Simulation summary

Q: What does DFT (r2SCAN) give for monoclinic intermetallic Pd8CuBi2 in C2/m?
A: The mean atomic volume is 16 Å³ per atom.

Task: estimate the r2SCAN+rVV10 result for IrTe6Cl3 in R-3c.
Answer: rigidity modulus 8.2 GPa, Young's modulus of elasticity 22.2 GPa, Poisson's ratio 0.35, theoretical density 6.06 g/cm³, bulk modulus −V(∂P/∂V) 24.9 GPa and universal anisotropy index A^U 9.5

Q: What does DFT (r2SCAN) give for tetragonal intermetallic Rh2VAl in P4/mmm?
A: The mean net atomic charge of Rh from Bader analysis is -1.60 e, the mean net atomic charge of V from Bader analysis is 1.14 e and the mean net atomic charge of Al from Bader analysis is 2.06 e.

Q: What does DFT (r2SCAN) give for tetragonal intermetallic YbPb in P4/mmm?
A: The unscreened Drude plasma energy is 5.04 eV, the lowest principal unscreened plasma frequency is 3.22 eV, the lowest plasmon energy ħω_pl is 12.68 eV, the Q_LSP (−ε′/ε″) at 633 nm is 0.76, the solar absorptance αs (opaque) is 35 % and the T_lum (film thickness 10 nm) is 36 %.

Task: estimate the r2SCAN+rVV10 result for rhombohedral lanthanum yttrium telluride LaYTe2 in R-3m.
Answer: 5d orbital population per La atom (occupied states) 2.3, 4f orbital population per La atom (occupied states) 0.2, centre of gravity of the occupied La 4f states with respect to the Fermi energy -1.87 eV, 4d orbital population per Y atom (occupied states) 2.2, 5s orbital population per Te atom (occupied states) 1.6 and centre of gravity of the occupied Te 5s states with respect to the Fermi energy -12.62 eV

Q: What does DFT (r2SCAN) give for orthorhombic scandium aluminum boride Sc3Al2B2 in Cmmm?
A: The enthalpy of formation is -0.6 eV/atom.

Task: estimate the r2SCAN+rVV10 result for trigonal barium copper zinc arsenide Ba3Cu2Zn2As4 in P-3m1.
Answer: 4s orbital population per As atom (occupied states) 1.8, centre of gravity of the occupied As 4s states with respect to the Fermi energy -11.00 eV, 4p orbital population per As atom (occupied states) 4.7 and centre of gravity of the occupied As 4p states with respect to the Fermi energy -2.86 eV

Task: estimate the hybrid DFT (HSE06) result for monoclinic InTa(PO4)2 in C2/m.
Answer: calculated energy band gap 3.6 eV

Task: estimate the DFT (r2SCAN) result for hexagonal intermetallic Mg6PdIn2 in P-62m.
Answer: density of states at the Fermi level 0.39 per eV per atom

Q: What does DFT (r2SCAN) give for orthorhombic Hf4C3O in Cmmm (remark: metallic, and in good metals electrons carry most of the heat)?
A: The electronic thermal conductivity from the Wiedemann–Franz law at 300 K is 48 W/(m K), the bulk-to-shear modulus ratio is 1.35, the longitudinal elastic wave velocity (vl) is 6.10 km s⁻¹, the transverse sound velocity is 3.73 km s⁻¹, the average speed of sound is 4.11 km s⁻¹, the θ_Debye is 531 K and the minimum lattice thermal conductivity is 1.4 W/(m K).

Q: What does r2SCAN+rVV10 give for orthorhombic C14H12Ag2N8S2 in Aea2?
A: The enthalpy of formation is 0.1 eV/atom.

Task: estimate the DFT (r2SCAN) result for orthorhombic intermetallic SrCd2 in Imma.
Answer: absorptive part of the interband relative permittivity at 3 eV 6.1 and absorptive part of the interband relative permittivity at 5 eV 3.3